Computed values

compound & symmetry & theory & remark & B/G & longitudinal sound velocity vL [km/s] & sound velocity vT (shear mode) [km/s] & average sound speed v_avg [km/s] & TD [K] & minimum lattice thermal conductivity [W/(m·K)] \\
\hline
YScTe2 & P-3m1 & r2SCAN+rVV10 & metallic, and in good metals electrons carry most of the heat & 1.88 & 4.42 & 2.47 & 2.75 & 272 & 0.57 \\